Computed values

When SiH$_{3}$SiH$_{2}$/Ru(0001) is calculated with r2SCAN+rVV10//rev-vdW-DF2 (remark: the same calculation in rev-vdW-DF2 missed its lab check; an adsorbate has partly split; some starts fell apart, so it may be short-lived), the formation energy (reference species: SiH$_{4}$(g), H$_{2}$(g)) is -5.20 eV.
We ran DFT (r2SCAN) on F segregated at the Σ5 (210)[001] symmetric tilt grain boundary in bcc Mo (lowest-energy interstitial site, one solute atom per 0.89 nm²) (remark: this method missed its lab check) and found that its segregation energy ΔE$_{seg}$ from a bulk Mo substitutional site (negative if bound) is -2.67 eV.
We ran ωB97M-V//r2SCAN+rVV10 on the etch reaction ZnCl2(s) + CO(g) → ZnCl2(CO)(g) of bulk solid phase of ZnCl$_{2}$ (Pna21) (remark: only r2SCAN+rVV10 has a lab check's verdict) and found that its overall energy of reaction per atom etched is 1.42 eV.
We ran dielectric-dependent range-separated hybrid r2SCAN on S-substitutional As in freestanding ML 2H-MoS$_{2}$ and found that its stable charge state at midgap Fermi level is -1 e, its maximum stable charge state is 1 e and its smallest stable q (signed) is -1 e.
We ran scalar-relativistic MP2 on the Xe + Au system (two neutral atoms in free space) (lowest-energy state found, zero impact parameter, as a function of c.m. collision energy) (remark: not checked against measurements; less sure, as one determinant describes the pair poorly) and found that its minimum interatomic separation R$_{min}$ in a collision at 1000 eV is 0.779 angstrom.
When the N + Al system (two neutral atoms in free space) (interaction energy as a fraction of the bare internuclear repulsion, lowest state identified) is calculated with scalar-relativistic r2SCAN (remark: not checked against measurements), the Coulomb screening factor for atoms 0.7 Å apart is 0.0475, the Coulomb screening factor for atoms 0.8 Å apart is 0.0350, the Coulomb screening factor for atoms 0.9 Å apart is 0.0256, the Coulomb screening factor for atoms 1 Å apart is 0.0177, the Coulomb screening factor for atoms 1.1 Å apart is 0.0111 and the Coulomb screening factor for atoms 1.2 Å apart is 0.00592.
We ran r2SCAN+rVV10 on benzotriazole adsorbed on Ir(111), with a quarter layer of O in fcc hollows (2×2) (associative (non-dissociative) adsorption at 0.98 nm⁻²) and found that its length of the shortest adsorbate-to-surface N-Ir bond is 2.04 angstrom, its d$_{min}$(H···O) for N-H···O hydrogen bonds donated by the adsorbate is 1.73 angstrom, its largest Δd(N-H) on adsorption is 0.024 angstrom and its largest Δd(C-N) on adsorption is -0.013 angstrom.
When the unimolecular decomposition of AsOCl(g) to AsCl(g) and O(g) is calculated with CCSD(T)//ωB97X-D3(BJ) (remark: not checked against measurements), the BDE(0 K) is 5.24 eV.
When aqueous Si–O scission in a Si(OSiH$_{3}$)$_{2}$F-OSiH$_{3}$ cluster used to model SiO$_{2}$ (H2O as the attacking species, H$_{2}$PO$_{4}$⁻ as the assisting anion) (with 3 extra explicit water molecules and 1 M etchant, via an associative route) is calculated with r2SCAN-D4/SMD//B3LYP-D4 (remark: this method missed its lab check), the Gibbs free energy of the reactant complex relative to the separated reactants at 25 °C is 26.4 kJ/mol, the Gibbs energy of activation Δ‡G for TS1 measured from the isolated reactants (formation of the Si-O bond, 25 °C) is 48.7 kJ/mol, the G$_{rel}$ of the 1st intermediate (adduct, T = 25 °C, referenced to separated reactants) is 34.7 kJ/mol, the G$_{rel}$ of the 2nd TS (H transfer, 25 °C, reference: reactants at infinite separation) is 33.0 kJ/mol, the Gibbs energy ΔG of the 2nd intermediate (addition complex) relative to the infinitely separated reactants at 25 °C is 33.7 kJ/mol and the ΔG(separated reactants → adduct IM3) at 25 °C is 45.2 kJ/mol.
When the gas-phase dissociative electron attachment e⁻ + Ag(CNMe) → Ag⁻ + CNMe (CNMe: methyl isocyanide) is calculated with ωB97M-V//ωB97X-D3(BJ) (remark: not checked against measurements), the E$_{th}$ (thermochemical, 0 K) is -0.84 eV.
We ran HISS on the N-for-O substitution in amorphous In-Ga oxide with 1 In to every 1 Ga (in place of an O atom that had three In nearest neighbors at 2.05, 2.06 and 2.09 Å) (remark: a learned potential made the glass; not checked against measurements, and a related check on crystals missed; a single hole may be bound too weakly; one site in one model) and found that its E$_{c}$ − ε(+1/0) is 0.98 eV, its E$_{c}$ − ε(0/−1) is 0.62 eV, its ε(+1/0) − E$_{v}$ is 2.52 eV and its ε(0/−1) − E$_{v}$ is 2.88 eV.
When polar o-Hf$_{0.25}$Zr$_{0.75}$O$_{2}$ with 12.5% of the cations replaced by Gd and 3.12% of the O sites left vacant as compensation (stress-free, Zr$_{21}$Hf$_{7}$Gd$_{4}$O$_{62}$ SQS supercell, one configuration) is calculated with DFT (r2SCAN) (remark: the polar phase is strongly distorted; a more distorted form of the stress-free polar phase is lower; linear only in small fields), the direction-averaged clamped-strain static permittivity is 29.9, the clamped static relative permittivity along a (long axis) is 22.4, the ε$_{22}$^S (static) is 32.5 and the static dielectric constant along the polar c axis at fixed strain is 34.9.
We ran harmonic transition-state theory on rev-vdW-DF2 on the reaction Co(tmeda)Cl* + Al(CH3)3Cl* → Co(tmeda)(CH3)Cl* + Al(CH3)2Cl* on Al/Co-terminated CoAl(110) (tmeda: tetramethylethylenediamine) (remark: this method missed its lab check on barriers; only an estimate, as no saddle converged) and found that its log10 k$_{b}$ (s⁻¹ per site, unit coverages) at 300 °C is 4.3.
When an O atom (bonded to 3 In at 2.08 to 2.10 Å) in amorphous InGaZnO_x (In/Ga/Zn molar ratio 4/2/3) (defect-free, melt-quenched sample 2) is calculated with DFT (r2SCAN) (remark: such values missed their lab check; a learned potential made the glass), the C_Q(¹⁷O) is 5.67 MHz and the η (EFG) is 0.18.
We ran ωB97X-D3(BJ) on the reactant complex of the gas-phase reaction Al(CH3CH(CH3)O)(CH3)2 + Si(OH)(NH2)3 → Al(CH3CH(CH3)O)(OSi(NH2)3)(CH3) + CH4 (singlet; second reactant: a molecular model of a silanol on nitride; surface modeled: silicon nitride) and found that its entropy with respect to the infinitely separated reactants (298 K, 1 bar) is -219.7 J/(mol K), its additional inter-reactant Al–N bond distance is 2.02 angstrom, its Mayer bond order of the additional Al–N bond between the two reactants is 0.58 and its q$_{Hirshfeld}$ (first reactant fragment) is -0.20 e.
When SiHOCH$_{3}$* dissociation to CH$_{3}$O* + SiH* on TaSi$_{2}$(10-12)-Si is calculated with optB88-vdW//rev-vdW-DF2 (remark: the same calculation in rev-vdW-DF2 missed its lab check; the surface itself rearranges), the E$_{TS}$ − E$_{IS}$, with the adsorbed reactant as initial state is 0.21 eV.
When oxygen vacancy (V_O) close to the interface between amorphous HfO$_{2}$ and amorphous Al$_{2}$O$_{3}$ (a-Al$_{2}$O$_{3}$ side, 5.1 Å from interface 2, site with 3 Al nearest neighbors) is calculated with hybrid DFT (HSE06) (remark: one site in one model), the spin-only total magnetic moment of the supercell, charge state +1 is 1 Bohr magnetons, the shortest Al-Al distance across the vacancy in charge state +1 is 2.97 angstrom and the largest local magnetic moment by Hirshfeld analysis, on Al, charge state +1 is 0.39 Bohr magnetons.
When gaseous RhH(PF3)2 (name: hydridobis(trifluorophosphine)rhodium) is calculated with ωB97X-D3(BJ), the Hirshfeld charge on Rh is 0.06 e, the Hirshfeld charge on H is -0.04 e and the Hirshfeld charge on each trifluorophosphine ligand is -0.01 e.
We ran HSE06 on r2SCAN geometries on a Ga atom (neighbours O at 1.85, 1.85, 1.86 and 1.87 Å; nearest metal Ga at 2.75 Å; 4.58 Å from the defect) at an O vacancy (charge +1; the missing O was bonded to 3 Ga; nearest metals Ga at 1.7 Å, Ga at 1.7 Å, Ga at 1.9 Å, Ga at 3.2 Å and Zn at 3.3 Å) in amorphous gallium-zinc oxide (5:1 Ga:Zn) (remark: not checked against measurements; a learned potential made the glass; this method's Ga and In couplings were 30 to 70% too small in two measured radicals; the isotropic part lacks core polarization; this form is never the stable one in HSE06) and found that its Ga-69 isotropic HFCC is 74.7 MHz, its ⁶⁹Ga principal hyperfine coupling (smallest in magnitude) is 72.2 MHz, its ⁶⁹Ga hyperfine coupling A$_{yy}$ (intermediate-magnitude principal value) is 72.4 MHz and its principal ⁶⁹Ga HFCC (largest in magnitude) is 79.5 MHz.
We ran LC-ωPBE-D3(BJ)/SMD//B3LYP-D4 on the aqueous cleavage of the Sc-N bond of Sc(OH)2(H2O)-NHSc(OH)2(H2O) (a cluster model of ScN) by HCl (3 further explicit waters, etchant at 1 mol/L, its parts already together, a path on which the metal first binds the new group) (remark: this method missed its lab check; includes the metal's uptake of water; the metal may hold too few waters; forms with a further bridge, which can be much lower, were left out) and found that its Gibbs free energy of the reactant complex relative to the separated reactants at 25 °C is -117.1 kJ/mol, its Gibbs energy of activation Δ‡G for TS1 measured from the isolated reactants (formation of the Sc-Cl bond, 25 °C) is -71.7 kJ/mol, its relative free energy of the pre-cleavage intermediate carrying a new non-aqua ligand on the metal (25 °C, sum of isolated reactants set to zero) is -117.2 kJ/mol, its Gibbs energy of the Sc–N cleavage/H-transfer transition state TS2 at 25 °C relative to the reactants at infinite separation is -55.7 kJ/mol and its product-complex free energy at 25 °C, referenced to the free reactants is -148.7 kJ/mol.
When the gas-phase reaction e + HCl → Cl⁺ + H + 2e is calculated with CCSD(T)//ωB97X-D3(BJ) (remark: not checked against measurements), the E$_{th}$ (thermochemical, 0 K) is 17.27 eV.
When the interstitially C-doped (110) twin boundary in MnP-type NiSi (segregant areal density 1.47 nm^-2) is calculated with DFT (r2SCAN), the nearest-neighbor C-Si distance (shortest) is 1.84 angstrom, the nearest-neighbor C-Ni distance (shortest) is 1.96 angstrom, the net atomic charge of the C solute from Bader analysis is -2.33 e and the expansion normal to the boundary relative to the clean boundary is 0.10 angstrom.
When L10 PtZn (P4/mmm) is calculated with rev-vdW-DF2 (remark: not checked against measurements), the ΔH$_{f}$ is -0.6 eV per atom.
We ran CCSD(T)//ωB97X-D3(BJ) on the gas-phase ion-pair formation e⁻ + C3H6 → CH3CHCH⁺ (rearranged) + H⁻ + e⁻ (parent molecule: propene) (remark: not checked against measurements) and found that its E$_{th}$ (thermochemical, 0 K) is 11.41 eV.